## trigonal BaMgS<sub>2</sub>O<sub>8</sub> (P-3m1)
MACE-MPA-0 (machine-learned potential) results
cell volume per atom: 14.9 Å3/atom